Simulation summary

| Compound | Space group | Case | Functional | Remark | Result |
|---|---|---|---|---|---|
| BN | F-43m | vanadium (V, which isn't a vacancy) on B's site, charge +1, spin 1/2, about D2d symmetry, nucleus: V with 4 N at 1.79 Å, part of the defect and with the most spin | HSE06 | transition-metal guests' couplings missed their lab check; the orbital term is left out, and may be large | ⁵¹V anisotropic hyperfine coupling constant b (A∥ = A_iso + 2b) -101 MHz |
| c-Si | - | substitutional bismuth complexed with the vacancy, charge 0, spin 1/2, about Cs symmetry, nucleus: Bi with 3 Si at 2.71 Å, part of the defect, 3.35 Å from the atom with the most spin | r²SCAN on HSE06 geometries | the ground state is unsure; may be spin-contaminated | local spin population from Voronoi analysis 0.002 electrons |
| clean GaN (10-10) | - | reaction Si2H6(g) → SiH3* + SiH3* (dissociative adsorption; SiH3 goes to the Ga atom and SiH3 to the N atom) at two bonded surface atoms (bare Ga and bare N), 1.32 nm² supercell | r²SCAN+rVV10 | - | new Si-Ga bond length in the product 2.40 Å; new Si-N bond length in the product 1.73 Å |
| a-Si2N2O with NH2, OH and NH at 1.7, 3.4 and 3.4 per nm² respectively, after adsorption of 5.1 HF per nm² | - | 1.18 nm² supercell | r²SCAN+rVV10 | a rebuilt layer, which a real surface needn't reach; one patch of a glass that a learned potential made; the starting surface has a lower form | Q_Bader (mean, before modification) of surface Si that ends up bonded to 1 added F 3.29 e; mean net atomic charge (Bader) after modification, surface Si with 1 added F neighbors 3.34 e; mean length of the intact back bonds to N, O before the modification (surface Si bonded to 1 F of the added atoms) 1.652 Å; mean length of the intact back bonds to N, O after the modification (surface Si bonded to 1 F of the added atoms) 1.643 Å |
| hydroxylated monoclinic HfO2 (-111) with terminal and bridging OH densities of 2.3 and 2.3 nm⁻² respectively | - | reaction O-H* + SiMeCl3 → O-SiMeCl2* + HCl (first ligand exchange), cell area 1.31 nm² | r²SCAN+rVV10 | - | zero-point correction to the activation barrier (from the start of the path) 0.00 eV; vibrational zero-point contribution to the saddle-point energy relative to the reactants at infinite separation 0.03 eV; zero-point vibrational energy (ZPVE) correction to the energy of reaction, from separated reactants to separated products -0.11 eV |
| bare In0.5Ga0.5As(110) | - | removal of one surface atom as In(g), 1.46 nm² cell | rev-vdW-DF2//r²SCAN+rVV10 | not checked against measurements; an upper bound; the alloy is an ordered stand-in | removal energy at the easiest site found, with any ligands taken from the surface 3.91 eV |
| bcc Fe | Im-3m, no. 229 | substitutional hafnium | PBEsol | the same calculation in RPBE missed its lab check | elastic dipole P, with Pij = P δij (positive for expansion of the host) 12.8 eV |
| reaction C2H2* → 2 CH* on Sc/Si-terminated ScSi(010) (axes c < a < b) | - | - | r²SCAN+rVV10//rev-vdW-DF2 | the same calculation in rev-vdW-DF2 missed its lab check | Ea from the adsorbed reactant 1.36 eV; transition-state level on the energy profile, with the gas-phase reactant as zero -0.85 eV |
| 4H-SiC | - | vacant carbon site complexed with a hydrogen interstitial, quasi-cubic C site, spin moment 0 μB in charge state +1 and 1 μB in charge state 0 | HSE06 + one-dimensional multiphonon theory | from an extrapolated curve; other routes probably dominate; such values missed their lab check badly, and real capture can be far faster | direct MPE electron capture cross section at 300 K (initial charge +1) 1.8e-17 cm²; direct MPE electron capture cross section at 150 K (initial charge +1) 2.1e-17 cm²; direct MPE electron capture cross section at 450 K (initial charge +1) 2.4e-17 cm²; Cn (300 K, direct multiphonon capture, defect charge q = +1 before capture) 3.5e-10 cm³/s; apparent activation energy for thermally activated electron capture, from σn(T) near 300 K, capture at charge +1 0.01 eV |
| decomposition of chemisorbed or physisorbed SiH2N(CH3)2 to surface-bound SiHN(CH3)2 and H on Si/Ti-terminated Ti5Si3(0001) | - | - | r²SCAN+rVV10//rev-vdW-DF2 | the same calculation in rev-vdW-DF2 missed its lab check; run without spin, with rev-vdW-DF2's change with spin added; the program warned about an electronic state | Ea from the adsorbed reactant 0.53 eV |
| bare TiN(100) | - | O atom (in C5O5W; bonded to C) of the adsorbed product of the step W(CO)6 → W(CO)5* + CO*, coverage 0.86 per nm² | r²SCAN+rVV10 | the program warned about the relaxation's electronic state; the product may have lower forms | O–C bond length 1.15 Å; vertical offset Δz from the highest non-H atom of the pre-adsorption surface 6.4 Å |
| loss of H⁺ and H2O from the neutral complex [Sr(C3H2O4)(H2O)7] to form [Sr(C3H2O4)(OH)(H2O)5]⁻ in water | - | ligand, in any protonation state: malonate | PBE0-D3(BJ)/SMD//B3LYP-D4 with no outer waters and a literature proton hydration energy | the same calculation in ωB97M-V/SMD missed its lab check; the method's mean absolute error on like measurements is 4.1 log units | pKa value at 25 °C 19.6 |
| the gas-phase protolysis Co(tmeda)Cl2 + (CH3)2NNH2 → Co(CH3N(CH3)NH)(tmeda)Cl + HCl | - | tmeda: tetramethylethylenediamine | ωB97M-V//ωB97X-D3(BJ) | this method missed its lab check on transition metals' reaction enthalpies | molar reaction enthalpy ΔrH at T = 298 K 114.0 kJ mol⁻¹; Gibbs free energy of reaction at 100 °C and 1 bar 127.5 kJ mol⁻¹; Gibbs free energy of reaction at 200 °C and 1 bar 131.6 kJ mol⁻¹; Gibbs free energy of reaction at 300 °C and 1 bar 135.6 kJ mol⁻¹; Gibbs free energy of reaction at 400 °C and 1 bar 139.6 kJ mol⁻¹ |
| bare (110)-oriented tantalum surface | - | surface Ta atom (bonded to 10 Ta, and to 2 C and 2 O of the adsorbate; level with the adsorbate-free surface's top heavy atom) beside the adsorbed product of the step Mo(CO)6 → Mo(CO)5* + CO*, surface coverage 0.81 nm⁻² | PBEsol ΔSCF on r²SCAN+rVV10 geometries | its lab check passed, but had no case like this; the product may have lower forms | Ta 4f7/2 core-level binding energy (CLBE, Fermi-level reference, aligned to one measured peak) 22.30 eV; tantalum 4f7/2 core-electron binding energy shift (ΔCEBE) from the same level in the substrate 0.74 eV |
| ferroelectric LiTaO3 | R3c | Rh on Ta's site | HSE06 | this charge state isn't settled | nearest-neighbour distance dNN of Rh (neighbour: O), charge +3 1.79 Å; off-center distance of the Rh dopant, charge state +3 0.18 Å; nearest-neighbour distance dNN of Rh (neighbour: O), charge +2 1.81 Å; off-center distance of the Rh dopant, charge state +2 0.14 Å; nearest-neighbour distance dNN of Rh (neighbour: O), charge +1 1.83 Å; off-center distance of the Rh dopant, charge state +1 0.02 Å |
| aqueous conversion of [Au(C3H3O4)(H2O)3]²⁺ (square planar, singlet, ligand bound by 1 carboxyl O, protonated at carboxyl O) to [Au(C3H4O4)(OH)(H2O)2]²⁺ (square planar, singlet, ligand bound by 1 carboxyl O, protonated at carboxyl O ×2) | - | balanced by liquid water; ligand, in any protonation state: malonate | LC-ωPBE-D3(BJ)/SMD//B3LYP-D4 with no outer waters | not checked against measurements | ΔG°(25 °C) 11.6 kJ mol⁻¹ |
| Ir_6 cluster on α-Al2O3(0001) hydroxylated with 15.3 bridging OH per nm² | - | minimum-energy configuration found, non-reacted with the surface | HSE06+D3(BJ)//r²SCAN+rVV10 | the same calculation in r2SCAN+rVV10 missed its lab check; the intact adatom is only metastable | binding energy per atom relative to isolated adatoms (positive = bound) 2.59 eV |
| wet-etch step in which H3PO4 cleaves the Si-O bond of Si(CH2CH2CF3)(OH)2-OSiH3, a cluster representing a low-κ film or a silane monolayer, in aqueous solution | - | 3 additional explicit H₂O, etchant at 1 mol L⁻¹, associative reaction path | PBE0-D3(BJ)/SMD//B3LYP-D4 | this method missed its lab check | ΔG of the reactant complex vs. separated reactants (25 °C) 9.5 kJ mol⁻¹; Gibbs free energy of the first transition state (Si-O bond formation and 2 H transfers) relative to the separated reactants at 25 °C 77.7 kJ mol⁻¹; ΔGIM relative to the sum of the isolated reactants (adduct intermediate, T = 25 °C) 69.2 kJ mol⁻¹; Gibbs free energy of the product complex relative to the separated reactants at 25 °C 17.0 kJ mol⁻¹ |
| O_i in a-In-Ga-O (In:Ga = 2:1) | - | per-site values, averaged | DD-PBE0 + transition-state theory with r²SCAN prefactors | a learned potential made the glass; not checked against measurements; it may sooner change its charge at most sites; a lower hop is often missed | lg of the lowest-barrier O-O bond exchange rate to another O pair in s⁻¹, charge 0, at 100 °C -5.6; lg of the lowest-barrier O-O bond exchange rate to another O pair in s⁻¹, charge 0, at 250 °C -0.3; lg of the lowest-barrier O-O bond exchange rate to another O pair in s⁻¹, charge 0, at 400 °C 2.7 |
| Ca- and W-codoped o-ZrO2 (Pca2₁), Ca at 3.12% and W at 3.12% of the cation sublattice | - | zero stress, one Zr30CaWO64 special quasirandom structure (SQS) | LDA | not checked against measurements | K_VRH 215 GPa; shear modulus (Voigt–Reuss–Hill average) 106 GPa |
| wurtzite BeO | - | beryllium-site lithium complexed with beryllium-site lithium, most stable geometry for each charge state | HSEsol | not checked against measurements | min eig(Pij), elastic dipole tensor, q = -1, EF − E_VBM = 0 (positive for expansion) 4.1 eV; second-largest principal value of the elastic dipole tensor Pij at q = -1 with the Fermi level at the valence band edge (positive sign for expansion) 18.8 eV; P1 in the -1 charge state for EF = Ev (elastic dipole principal values ordered P1 ≥ P2 ≥ P3, positive for dilatation of the crystal) 19.0 eV |
| initially bare α-quartz SiO2(0001), closed by siloxane bridges, after replacing 4.9 O per nm² by 2 Cl each | - | 1.44 nm² cell | r²SCAN+rVV10 | a rebuilt layer, which a real surface needn't reach | Q_Bader (mean) of added Cl bound to 1 Si -0.77 e; average Cl-Si distance for added Cl with 1 bonded Si neighbors 2.018 Å |
| amorphous oxide with a metal composition of In:Ga:Zn = 5:1:3 | - | O atom (bonded to 4 In at 2.12 to 2.26 Å), sample 5, generated by quenching, no defect introduced | HSE06 on r²SCAN geometries | such values missed their lab check; a learned potential made the glass | C_Q(¹⁷O) -1.71 MHz |
| bare θ-TaN(0001), ending in Ta | - | C atom (in C4H12NSi; bonded to 3 H and N; one of 2 alike) of reacted SiMe3(NMe2) (split into C4H12NSi (on Ta), CH2 (on Ta) and H (on Ta)), coverage 1.12 per nm² | r²SCAN ΔSCF on r²SCAN+rVV10 geometries | its lab check passed, but had no case like this; the surface is metastable, as it has a lower form; other products may be lower | C 1s core-level binding energy (CLBE, Fermi-level reference, aligned to one measured peak) 285.62 eV |
| Si-O bond-breaking step in wet etching of SiO2 (modeled by the Si(OH)2F-OSiH3 cluster) by liquid water | - | +6 explicit H2O, pure H2O, associative | LC-ωPBE-D3(BJ)/SMD//B3LYP-D4 | this method missed its lab check | free energy of activation ΔG_act (25 °C, max. rise from reactants or any prior minimum) 48.3 kJ mol⁻¹; log10 of the per-bond transition state theory rate in s⁻¹ at 25 °C in pure H2O 4.3 |
| reaction Si3H8* → SiH3SiHSiH3* + H* on Si-terminated IrSi(011) (axes b < a < c) precovered with 2.5 CH2CHCH2 per nm² | - | supercell area of 1.57 nm² | rev-vdW-DF2 | the layer rearranges into a higher form than its reference, and a lower one may exist | TS Si···H distance (bond cleavage) 1.60 Å; imaginary frequency of the transition state (magnitude, rigid slab) 155 1/cm; net atomic Bader charges summed over the adsorbate in the transition state -0.08 e; ZPE difference between transition state and initial state -0.08 eV |
| Nb2N | P-31m | Au on Nb's site, rich limits set by the pure elements or spontaneous vacancies, ignoring other compounds | optB86b-vdW on r²SCAN geometries | not checked against measurements | heat of solution of bulk gold at the Nb-rich limit 3.19 eV; heat of solution of bulk gold at the N-rich limit 1.62 eV |
| amorphous indium-gallium oxide (1:5 In:Ga) | - | O atom (bonded to 1 In and 2 Ga; to 2 In and 2 Ga without the defect; 2.34 Å from the defect) at interstitial H (charge +1; as a hydroxyl; nearest metals Ga at 2.4 Å, Ga at 2.5 Å, Ga at 2.9 Å, In at 3.0 Å and Ga at 3.1 Å) | r²SCAN | such values missed their lab check; a learned potential made the glass; includes a lasting rearrangement of the glass | C_Q(¹⁷O) 4.21 MHz; quadrupolar asymmetry 0.44 |
| zinc-blende InP | - | phosphorus-site selenium complexed with a vacant phosphorus site, charge +1, spin 1/2, about C1 symmetry, nucleus: In with 3 P at 2.55 to 2.60 Å and 1 In at 3.14 Å, with the most spin | PBEsol on HSE06 geometries | this charge is never the stable one | local spin population from Voronoi analysis 0.186 electrons |
| the aqueous cleavage of the Zr-N bond of Zr(OH)3-NHZr(OH)3 (a cluster model of the oxidised surface of a nitride of Zr) by H2O2 (keeping its O-O bond) | - | 3 further explicit waters, etchant at 1 mol/L, a path on which the metal first binds the new group | ωB97M-V/C-PCM//B3LYP-D4 | this method missed its lab check; includes the metal's uptake of water; the metal may hold too few waters; forms with a further bridge, which can be much lower, were left out | first transition-state free energy referenced to the reactants at infinite separation (zirconium–oxygen bond formation, 25 °C) -172.6 kJ mol⁻¹; relative free energy of the second transition structure (H transfer) at 25 °C, with the sum of the isolated reactants set to zero -171.1 kJ mol⁻¹; relative Gibbs energy of IM3 (bond unbroken, new non-aqua ligand on the metal center, separated reactants = 0, 25 °C) -230.3 kJ mol⁻¹ |
| Al(MeCp)Cl2 adsorbed on Al-terminated D023-ZrAl3(110) | - | - | detailed balance with unit sticking on rev-vdW-DF2 | this method missed its lab check on binding energies | log10 of the rate constant for desorption in s⁻¹ at 200 °C -7.1; log10 of the rate constant for desorption in s⁻¹ at 300 °C -2.8; log10 of the rate constant for desorption in s⁻¹ at 400 °C 0.2 |
| free-standing (100) slab of nonpolar orthorhombic (Pbcn) ZrO2 with 6 cation layers | - | indexed with a = 5.0 Å, b = 5.6 Å, c = 5.2 Å, coverage of 1 HF per 29 Å² on each surface | PBEsol on r²SCAN+rVV10 geometries | not checked against measurements | parent-crystal ΔE vs. bulk monoclinic (P21/c) 159.5 meV per cation |